Relaxed structures from a DFT study of an O vacancy near the interface of amorphous La2O3 on amorphous SiO2

They can include metastable forms and reference structures, such as a clean host or a free molecule. Learned potentials proposed many of the starting structures, and made any amorphous part.

A periodic cell (La72O247Si70, charge +2), relaxed in HSE06:
389
Lattice="11 11 0 -11 11 0 0 0 26.0342" pbc="T T T"
La -6.039 10.419 0.038
O 4.579 16.755 0.028
Si 1.336 3.886 0.083
La 4.908 10.459 0.07
Si 1.366 14.854 0.078
O -5.303 8.098 0.279
O 5.649 8.12 0.277
O 0.959 8.2 0.281
O 0.964 19.157 0.336
La 1.323 11.826 0.455
La -9.648 11.855 0.452
O -3.584 10.759 0.6
O 7.413 10.812 0.592
La -2.278 3.011 0.796
O 2.715 3.341 0.827
O 9.972 11.422 0.837
La -2.253 13.974 0.768
O 0.113 3.258 0.937
La -0.639 6.476 0.925
O -1.03 11.394 0.854
O 0.111 14.21 0.872
O 2.726 14.343 0.871
La -0.688 17.451 0.897
O 3.013 10.4 1.104
O -7.915 10.506 1.064
La 2.825 7.188 1.388
La 2.791 17.957 1.385
O 6.127 14.288 1.565
O -5.047 14.369 1.581
O -2.189 5.003 2.229
O -2.188 15.912 2.207
O 5.385 10.644 2.447
La 7.252 9.048 2.511
O -5.571 10.604 2.467
O -1.561 19.183 2.541
O 0.965 6.234 2.599
La -3.735 9.025 2.582
O 0.891 17.111 2.591
O -1.42 8.406 2.653
La -4.532 5.335 2.786
O -2.484 13.007 2.847
La -4.498 16.399 2.761
O 4.152 5.859 2.914
O -9.706 11.793 2.944
O 1.259 11.89 2.924
O 8.613 13.059 2.896
O 4.107 16.69 2.963
La 2.762 4.02 3.234
La -0.931 11 3.305
La 10.076 11.079 3.293
La -4.736 12.676 3.332
O -8.212 8.273 3.353
O 2.748 8.369 3.448
La -7.8 10.523 3.402
La 6.351 12.593 3.444
La 2.724 14.81 3.352
La 3.147 10.678 3.452
O -4.611 7.48 4.058
O 6.404 7.546 4.065
O 4.058 13.171 4.06
La -1.355 3.928 4.229
O -7.171 13.29 4.241
La -1.403 14.874 4.218
La 0.093 18.51 4.228
La 0.241 7.641 4.271
O 7.916 10.296 4.4
O -3.025 10.163 4.516
O 6.953 15.044 4.544
O -4.15 15.103 4.509
O 1.031 3.791 4.74
O 0.958 14.648 4.869
O 0.151 20.729 4.937
La -7.014 7.13 4.963
La 4.059 7.187 4.957
O 0.413 9.879 5.018
O -0.94 12.631 5.033
O -0.753 1.683 5.052
La 1.502 1.628 5.492
O 3.586 5.015 5.601
O -4.686 12.49 5.62
O 3.572 15.908 5.632
O -1.068 16.763 5.632
O -0.95 5.797 5.684
La 1.164 12.487 5.782
O -8.006 10.632 5.918
O 6.29 12.398 5.85
O 3.063 10.79 6.019
La 7.398 8.514 6.117
O 1.756 18.354 6.079
O 1.84 7.401 6.183
La -3.596 8.462 6.159
La -5.739 14.475 6.153
La 5.387 14.573 6.212
La 8.546 11.938 6.413
La -2.651 11.954 6.382
La 1.44 5.122 6.722
La 1.429 16.113 6.755
O 5.322 8.041 6.937
O -5.779 8.14 6.894
La 1.273 20.493 6.988
La 1.522 9.463 7.135
La 4.955 10.889 7.409
O 1.609 2.713 7.575
O -2.226 3.024 7.582
O -3.648 10.287 7.631
O -2.288 14.045 7.589
O 7.327 10.331 7.691
La -6.197 10.469 7.695
O 1.517 13.773 7.698
La -2.135 5.594 7.835
O 10.488 11.136 7.842
O -0.25 11.191 7.795
La -2.196 16.563 7.787
O -2.217 18.876 7.845
O -2.15 7.898 7.912
O -4.699 4.954 8.012
O -4.84 15.877 8.088
O -5.948 12.934 8.25
O 5.003 13.098 8.29
O -0.032 5.129 8.609
O -0.108 16.188 8.584
O 3.309 9.73 8.731
O -8.263 9.996 8.663
O 2.94 5.271 8.825
O 2.889 16.377 8.846
La 4.8 6.61 8.904
La -0.351 2.574 9.002
La -6.181 6.763 9.053
La -0.408 13.71 9.115
La 9.266 9.744 9.212
La -1.658 9.877 9.152
La -3.979 13.889 9.246
La -7.807 13.802 9.325
La 7.078 13.963 9.26
La 3.138 13.973 9.372
O -5.897 9.109 9.804
O -2.53 4.616 10.126
O -2.108 12.343 10.056
O 8.913 12.38 10.075
O -2.523 15.559 10.124
La 1.238 5.839 10.436
La 1.137 17.049 10.436
O 0.251 8.939 10.486
O 0.008 19.509 10.541
O 1.172 3.532 10.645
O 1.099 14.677 10.712
O 2.458 12.204 10.839
La -8.119 9.784 10.872
La 2.475 9.852 10.857
O -8.319 12.169 10.92
O 6.127 6.806 11.029
O 3.216 7.26 11.04
O -4.928 6.574 11.116
O 3.142 18.239 11.11
O -2.516 9.813 11.397
O 8.41 9.813 11.454
O 6.509 13.401 11.539
O -6.837 14.808 11.457
O 4.118 14.768 11.515
O -4.471 13.401 11.559
La -4.634 8.847 11.669
La 6.435 8.824 11.948
La -3.027 5.356 12.134
La -2.93 16.338 12.11
La -2.473 12.149 12.239
La 8.546 12.191 12.237
O 4.762 10.471 12.299
O -6.107 10.552 12.43
Si 5.354 14.143 12.383
Si -5.623 14.191 12.36
La 2.013 2.539 12.543
La 1.945 13.608 12.543
O -0.346 6.286 12.569
La -0.767 8.769 12.642
La 4.22 6.12 12.724
O -0.391 17.24 12.669
La -0.704 19.746 12.674
La 4.224 17.09 12.775
O 0.026 1.472 13.006
O -9.454 9.7 13.048
O 0.015 12.439 13.021
O 1.916 5.069 13.059
O 1.475 9.63 13.116
O -5.011 15.501 13.083
O -2.188 3.386 13.237
O 5.949 15.414 13.17
O 1.911 16.056 13.176
O -2.837 7.61 13.348
O 4.598 13.01 13.325
O -2.16 14.38 13.253
O -6.386 13.114 13.36
O -2.849 18.641 13.393
Si 4.7 11.4 13.607
Si -6.25 11.505 13.699
Si 0.562 5.638 13.751
Si 0.552 16.62 13.84
O -5.333 7.692 13.851
O 5.701 7.673 13.96
O -1.484 10.668 14.004
O 9.514 10.707 13.994
Si -0.391 0.798 14.432
O 3.314 11.145 14.403
O -7.678 11.228 14.426
Si -0.395 11.765 14.449
Si -8.947 10.203 14.483
Si 2.026 10.157 14.523
O 6.07 11.167 14.493
O -0.239 4.504 14.6
Si -3.897 7.754 14.583
Si -1.542 3.515 14.7
Si 7.151 7.716 14.686
O -4.923 11.379 14.65
Si -1.54 14.48 14.734
O -0.243 15.478 14.692
O 0.969 6.821 14.839
O 0.948 17.841 14.896
O -10.122 11.098 15.195
O 0.875 11.081 15.229
O -1.044 2.067 15.266
O -8.478 8.895 15.334
O -1.059 13.022 15.284
O 3.516 6.304 15.369
O 2.528 8.863 15.368
O -3.694 9.165 15.368
O 3.516 17.345 15.408
O 7.365 9.116 15.48
O -2.692 4.138 15.679
O -3.595 6.602 15.688
Si 2.23 7.322 15.713
O -2.705 15.064 15.715
O -3.513 17.548 15.742
Si 2.23 18.366 15.734
Si -4.312 10.54 15.912
Si 6.687 10.52 15.871
O -5.329 15.755 16.162
O 5.655 15.77 16.183
Si -3.749 5.156 16.369
Si -3.735 16.099 16.405
Si 4.25 5.396 16.568
O 7.766 11.494 16.585
Si 4.236 16.412 16.594
O -3.184 11.4 16.692
O 3.15 4.275 16.948
O -5.539 10.259 16.923
O 5.464 10.281 16.894
O 3.12 15.295 16.956
O 2.083 7.275 17.323
O 2.086 18.34 17.346
O 0.987 2.887 17.71
O 0.958 13.902 17.75
O 4.495 6.422 17.792
O 4.473 17.412 17.84
O -3.385 5.178 17.959
Si -2.709 12.143 18.044
Si 8.273 12.177 17.965
O -3.403 16.132 17.999
O -1.119 1.354 18.055
O -1.103 12.337 18.136
Si 2.4 3.515 18.167
O -3.433 13.58 18.211
O 7.567 13.615 18.186
Si 2.381 14.531 18.179
Si 3.34 7.422 18.359
Si 5.176 9.883 18.429
Si 3.329 18.428 18.401
O -7.088 8.906 18.518
O 3.899 8.912 18.451
Si -5.815 9.877 18.462
O -7.593 13.344 18.621
O 3.395 13.359 18.615
Si -0.244 2.55 18.715
Si -0.243 13.549 18.785
O -1.218 3.84 18.869
Si -2.836 3.959 18.879
Si -2.864 14.919 18.932
O -1.245 14.816 18.965
O 6.489 9.145 19.073
O -4.483 9.151 19.075
O 7.851 11.308 19.242
O -6.175 11.213 19.299
O 4.822 11.22 19.261
O 2 4.524 19.376
O -3.142 11.333 19.358
O 1.986 15.533 19.395
O 2.894 6.935 19.803
Si -7.245 12.298 19.8
Si 3.763 12.308 19.781
O 2.866 17.934 19.838
Si -3.394 9.904 20.018
Si 7.601 9.918 19.98
O 0.353 2.161 20.177
O -1.946 9.205 20.239
O 9.042 9.21 20.226
O 0.385 13.17 20.237
O -8.583 11.54 20.293
O 2.437 11.534 20.28
O -3.314 4.084 20.417
Si 2.542 5.535 20.51
O -3.396 15.039 20.453
Si 2.511 16.533 20.546
O -6.617 13.178 21.01
O 4.407 13.182 20.985
O 3.887 4.841 21.068
Si -9.923 12.018 21.078
Si 1.117 12.003 21.102
O 3.834 15.827 21.132
O 0.349 8.214 21.175
O 0.054 10.805 21.188
O 0.345 19.226 21.201
O 0.021 21.814 21.172
Si -0.73 9.407 21.315
Si -0.748 20.41 21.311
O -4.157 10.127 21.416
O 6.871 10.207 21.386
O 1.521 5.945 21.707
O 1.478 16.943 21.734
Si -6.62 14.542 21.867
Si 4.419 14.531 21.869
Si -3.514 3.834 21.993
Si -3.571 14.814 22.036
Si 1.367 7.496 22.212
O 2.886 8.114 22.202
Si 1.343 18.494 22.249
O 5.905 14.873 22.342
O 2.875 19.082 22.253
O -5.147 14.833 22.426
O 1.67 12.529 22.534
O -9.418 12.578 22.514
O 8.035 13.384 22.5
O -2.997 13.378 22.553
O -2.829 5.006 22.849
O -1.435 9.388 22.757
O -1.45 20.381 22.753
Si -4.674 10.062 22.907
Si 6.323 10.128 22.869
O -2.899 16.019 22.854
O 4.769 9.723 23.038
O -6.223 9.661 23.123
O 3.563 14.286 23.227
O -7.56 14.375 23.175
Si 3.889 8.409 23.413
Si -7.121 8.347 23.469
O -4.599 11.511 23.622
O 6.398 11.572 23.592
O 0.857 7.782 23.714
O 7.17 9.056 23.729
O -6.099 7.164 23.846
O 4.921 7.237 23.803
O -3.805 8.997 23.751
Si -8.586 13.219 23.755
Si 2.497 13.157 23.784
O 0.831 18.774 23.754
Si -3.452 12.639 23.933
Si 7.572 12.676 23.893
Si -2.257 19.714 23.95
Si -2.221 8.689 23.951
O -1.966 7.119 24.051
O -2.045 18.136 24.074
Si -2.666 5.675 24.309
Si -2.737 16.686 24.315
O -2.196 11.869 24.628
O 8.808 11.886 24.599
O 1.322 2.997 24.692
O 0.958 10.353 24.729
O 1.403 13.954 24.696
O -7.951 8.661 24.837
O 3.054 8.722 24.781
O -10.026 10.325 24.785
O 3.39 12.297 24.825
O -7.658 12.367 24.761
Si 1.351 8.84 24.899
O 6.994 13.725 24.944
O -4.107 5.972 25.026
O -4.05 13.661 25
O -4.18 16.96 25.046
Si 1.35 19.808 24.957
Si -5.462 6.824 25.325
Si 5.478 6.859 25.303
O -1.838 15.897 25.349
O -1.774 4.905 25.364
O -1.788 9.306 25.376
O 9.187 9.333 25.37
La -6.178 14.549 25.671
La 4.877 14.486 25.741
Si -2.153 10.808 25.907
Si 8.843 10.845 25.89
O 1.347 16.429 25.949
O 1.339 5.465 25.989
O 4.46 5.821 25.991

A periodic cell (La72O247Si70, charge +1, net moment 1 μB), relaxed in HSE06:
389
Lattice="11 11 0 -11 11 0 0 0 26.0342" pbc="T T T"
La -6.018 10.429 0.032
O 4.585 16.76 0.028
Si 1.332 3.881 0.087
La 4.875 10.475 0.074
Si 1.384 14.853 0.068
O -5.299 8.107 0.265
O 5.629 8.128 0.261
O 0.953 8.203 0.261
O 0.97 19.157 0.342
La -9.644 11.848 0.469
La 1.32 11.831 0.46
O -3.577 10.75 0.58
O 7.402 10.834 0.574
La -2.286 3.018 0.814
O 2.715 3.343 0.831
O -1.029 11.401 0.847
O 9.967 11.419 0.847
La -2.244 13.97 0.773
O 0.116 14.218 0.847
O 0.116 3.243 0.944
La -0.637 6.484 0.917
O 2.733 14.33 0.871
La -0.674 17.429 0.902
O 2.979 10.368 1.106
O -7.889 10.525 1.062
La 2.835 7.239 1.384
La 2.805 17.963 1.399
O 6.162 14.295 1.561
O -5.049 14.403 1.578
O -2.177 5.01 2.237
O -2.165 15.878 2.218
O 5.353 10.661 2.416
La 7.236 9.056 2.459
O -5.538 10.63 2.459
O -1.624 19.08 2.498
O 0.984 6.255 2.58
O -1.424 8.4 2.626
La -3.73 9.027 2.599
O 0.914 17.12 2.598
La -4.47 16.44 2.745
La -4.529 5.328 2.825
O -2.493 12.999 2.844
O 4.176 5.896 2.894
O 1.259 11.927 2.91
O 8.625 13.073 2.919
O -9.697 11.735 2.956
O 4.103 16.67 2.969
La 2.789 4.076 3.23
O -8.126 8.296 3.336
La -0.929 11 3.307
La 10.076 11.094 3.312
La -4.746 12.714 3.33
O 2.768 8.384 3.441
La -7.753 10.532 3.399
La 2.692 14.809 3.37
La 3.124 10.697 3.475
La 6.359 12.567 3.457
O 6.408 7.561 4.035
O -4.617 7.481 4.065
O 4.064 13.193 4.058
La -1.33 3.943 4.234
O -7.184 13.3 4.233
La 0.241 7.634 4.256
O 7.878 10.339 4.294
La -1.465 14.842 4.262
La -0.01 18.446 4.252
O -3.01 10.131 4.543
O -4.138 15.138 4.493
O -4.043 4.053 4.574
O 1.055 3.847 4.725
O 0.439 9.884 4.939
O 0.922 14.65 4.902
O -0.683 1.698 5.042
La -7.037 7.117 4.974
La 4.077 7.217 4.957
O -0.958 12.608 5.041
O -0.067 20.629 4.99
La 1.576 1.68 5.476
O 3.617 5.028 5.586
O -4.656 12.541 5.6
O 3.54 15.893 5.635
O -1.153 16.77 5.63
O -0.956 5.812 5.68
O 6.31 12.413 5.834
La 1.142 12.492 5.82
O -8.081 10.636 5.906
O 3.06 10.804 6.028
O 1.711 18.348 6.049
O 1.839 7.397 6.141
La 7.444 8.541 6.058
La -3.613 8.445 6.177
La -5.696 14.525 6.172
La 5.357 14.527 6.213
La -2.654 11.931 6.415
La 8.566 11.98 6.382
La 1.461 5.148 6.734
La 1.424 16.115 6.779
O -5.809 8.134 6.9
O 5.335 8.152 6.88
La 1.195 20.492 6.98
La 1.485 9.461 7.108
La 4.96 10.77 7.489
O 1.63 2.737 7.572
O -2.206 3.028 7.596
O -3.692 10.267 7.639
O 7.409 10.348 7.559
O -2.316 14.055 7.571
La -6.232 10.431 7.73
O -0.302 11.138 7.733
O 1.472 13.775 7.733
La -2.133 5.579 7.846
La -2.233 16.588 7.806
O -2.21 18.885 7.827
O -2.167 7.887 7.931
O 10.471 11.167 7.882
O -4.726 4.933 8.023
O -4.803 15.923 8.098
O -5.948 12.952 8.235
O 4.995 13.064 8.297
O -0.022 5.157 8.608
O -8.297 9.898 8.649
O -0.122 16.213 8.595
O 3.16 9.723 8.682
O 2.96 5.321 8.833
O 2.881 16.376 8.841
La -0.34 2.537 9.002
La 4.842 6.71 8.974
La -6.193 6.739 9.056
La 9.163 9.76 9.205
La -1.655 9.857 9.163
La -0.449 13.789 9.161
La -7.793 13.847 9.319
La -3.987 13.894 9.252
La 7.065 13.942 9.262
La 3.133 13.948 9.377
O -5.914 9.115 9.805
O -2.116 12.336 10.043
O -2.549 4.622 10.124
O 8.895 12.388 10.088
O -2.479 15.506 10.136
La 1.252 5.863 10.431
La 1.121 17.072 10.45
O 0.247 8.914 10.504
O 1.182 3.545 10.632
O 0.007 19.489 10.557
O 1.095 14.683 10.731
La -8.165 9.765 10.868
La 2.544 9.829 10.863
O -8.339 12.162 10.87
O 2.486 12.201 10.856
O 3.248 7.277 11.042
O -4.938 6.578 11.124
O 6.128 6.652 11.123
O 3.134 18.236 11.12
O -2.521 9.809 11.402
O 8.419 9.823 11.495
O -6.831 14.78 11.468
O 4.12 14.778 11.511
O -4.479 13.367 11.563
O 6.511 13.419 11.552
La -4.644 8.846 11.666
La 6.403 8.837 11.867
La -3.031 5.35 12.131
La -2.965 16.328 12.122
La -2.469 12.142 12.233
La 8.529 12.179 12.251
O -6.146 10.518 12.438
O 4.753 10.461 12.373
Si -5.626 14.154 12.377
Si 5.347 14.153 12.389
La 2.012 2.532 12.515
O -0.339 6.287 12.572
La -0.75 8.768 12.64
La 1.952 13.601 12.552
La 4.259 6.098 12.728
O -0.365 17.235 12.673
La -0.73 19.741 12.675
La 4.22 17.093 12.783
O 0.03 1.474 13.014
O 0.015 12.444 13.038
O 1.917 5.055 13.063
O -9.461 9.698 13.064
O 1.489 9.656 13.118
O -5.013 15.439 13.133
O -2.182 3.388 13.241
O 5.939 15.422 13.183
O 1.929 16.046 13.205
O 4.583 13.025 13.329
O -2.173 14.359 13.263
O -2.834 7.607 13.35
O -6.407 13.075 13.36
O -2.845 18.589 13.379
Si 4.694 11.42 13.651
Si -6.264 11.471 13.707
Si 0.568 5.635 13.75
Si 0.56 16.607 13.849
O 5.684 7.649 13.948
O -5.331 7.699 13.861
O -1.492 10.671 14.006
O 9.514 10.716 14.012
Si -0.388 0.803 14.44
Si -8.958 10.194 14.501
Si 2.027 10.171 14.533
O -7.674 11.198 14.465
O 3.304 11.18 14.452
O 6.065 11.24 14.543
Si -0.403 11.764 14.459
O -0.241 4.515 14.612
Si -3.891 7.752 14.584
O -4.921 11.352 14.639
Si -1.537 3.518 14.702
Si 7.138 7.711 14.651
Si -1.545 14.473 14.736
O -0.241 15.46 14.688
O 0.98 6.824 14.835
O 0.944 17.815 14.926
O -10.123 11.102 15.211
O 0.859 11.072 15.246
O -1.037 2.075 15.276
O -1.068 13.018 15.302
O 3.522 6.304 15.379
O -8.503 8.885 15.359
O 2.532 8.869 15.369
O 7.359 9.127 15.422
O -3.68 9.154 15.384
O 3.521 17.349 15.424
O -2.692 4.133 15.681
O -3.596 6.598 15.69
Si 2.238 7.327 15.71
O -2.698 15.082 15.718
O -3.531 17.569 15.748
Si 2.222 18.353 15.754
Si -4.308 10.532 15.91
Si 6.695 10.518 15.87
O -5.324 15.754 16.178
O 5.657 15.764 16.192
Si -3.746 5.152 16.369
Si -3.731 16.117 16.405
Si 4.255 5.398 16.574
O 7.784 11.462 16.61
Si 4.24 16.41 16.602
O -3.188 11.405 16.691
O -5.537 10.256 16.922
O 5.475 10.252 16.893
O 3.155 4.274 16.954
O 3.121 15.296 16.962
O 2.087 7.283 17.322
O 2.088 18.323 17.367
O 1 2.87 17.712
O 4.495 6.42 17.802
O 0.961 13.899 17.757
O 4.481 17.404 17.854
O -3.377 5.174 17.959
Si -2.712 12.149 18.041
Si 8.285 12.166 17.976
O -3.391 16.144 18
O -1.106 1.341 18.066
O -1.105 12.336 18.144
Si 2.407 3.511 18.169
O -3.429 13.588 18.207
O 7.582 13.608 18.183
Si 2.382 14.532 18.185
Si 3.339 7.421 18.361
Si 5.186 9.874 18.43
Si 3.337 18.419 18.413
O -7.083 8.9 18.523
O 3.905 8.909 18.47
Si -5.812 9.873 18.459
O -7.581 13.347 18.63
O 3.4 13.363 18.621
Si -0.232 2.542 18.717
Si -0.242 13.546 18.791
O -1.204 3.835 18.858
Si -2.822 3.954 18.872
Si -2.86 14.927 18.93
O -1.241 14.815 18.973
O -4.479 9.148 19.071
O 6.501 9.145 19.077
O -6.173 11.207 19.299
O 4.832 11.221 19.25
O 7.862 11.316 19.267
O 1.993 4.519 19.375
O -3.152 11.34 19.354
O 1.985 15.535 19.4
O 2.886 6.931 19.801
Si -7.24 12.295 19.804
Si 3.773 12.304 19.778
O 2.882 17.928 19.854
Si -3.391 9.907 20.01
Si 7.608 9.918 19.987
O 0.358 2.159 20.184
O -1.938 9.216 20.219
O 9.047 9.206 20.229
O 0.391 13.165 20.241
O -8.579 11.538 20.293
O 2.446 11.529 20.274
O -3.292 4.082 20.411
Si 2.539 5.53 20.508
O -3.395 15.043 20.451
Si 2.514 16.528 20.556
O -6.612 13.169 21.018
O 4.422 13.171 20.984
O 3.882 4.833 21.062
Si -9.918 12.015 21.082
Si 1.129 11.999 21.101
O 3.83 15.811 21.141
O 0.349 8.209 21.156
O 0.066 10.8 21.188
O 0.343 19.22 21.207
O 0.028 21.808 21.175
Si -0.726 9.405 21.301
Si -0.745 20.407 21.317
O -4.148 10.122 21.412
O 6.873 10.201 21.39
O 1.523 5.945 21.708
O 1.481 16.941 21.743
Si -6.622 14.539 21.869
Si 4.433 14.519 21.871
Si -3.498 3.835 21.987
Si -3.574 14.82 22.035
Si 1.368 7.501 22.199
O 2.884 8.126 22.186
O 5.92 14.876 22.325
Si 1.344 18.492 22.257
O 2.872 19.087 22.254
O -5.15 14.839 22.423
O 1.69 12.523 22.53
O -9.412 12.571 22.518
O 8.05 13.386 22.497
O -3 13.385 22.554
O -1.438 9.379 22.738
O -2.816 5.009 22.842
O -1.452 20.383 22.756
Si -4.668 10.058 22.902
Si 6.324 10.136 22.872
O -2.905 16.027 22.852
O 4.767 9.738 23.028
O -6.218 9.659 23.113
O 3.594 14.263 23.234
O -7.565 14.376 23.174
Si 3.885 8.423 23.398
Si -7.121 8.351 23.469
O -4.593 11.508 23.614
O 6.405 11.583 23.585
O 0.853 7.795 23.697
O -3.8 8.992 23.745
O 7.165 9.062 23.733
O -6.102 7.163 23.841
O 4.917 7.25 23.781
Si 2.514 13.144 23.787
Si -8.584 13.215 23.761
O 0.832 18.775 23.76
Si -2.214 8.686 23.942
Si -3.452 12.64 23.932
Si 7.58 12.684 23.892
O -1.959 7.117 24.049
Si -2.262 19.72 23.955
O -2.052 18.142 24.074
Si -2.663 5.673 24.307
Si -2.748 16.693 24.315
O -2.191 11.872 24.617
O 8.818 11.894 24.595
O 1.321 2.986 24.698
O 0.953 10.365 24.714
O 1.422 13.954 24.685
O -7.949 8.669 24.835
O 3.048 8.734 24.764
O -10.026 10.326 24.794
O 3.394 12.277 24.831
O -7.648 12.367 24.76
Si 1.345 8.852 24.885
O 7 13.737 24.936
O -4.108 5.975 25.01
O -4.057 13.653 25.003
O -4.195 16.968 25.037
Si 1.352 19.809 24.965
Si -5.46 6.828 25.32
Si 5.461 6.868 25.285
O -1.856 15.899 25.349
O -1.777 4.903 25.366
O -1.771 9.311 25.358
O 9.181 9.341 25.372
La -6.182 14.561 25.676
La 4.892 14.494 25.765
Si -2.145 10.808 25.895
Si 8.841 10.857 25.889
O 1.373 16.427 25.94
O 1.324 5.457 25.98
O 4.435 5.833 25.963
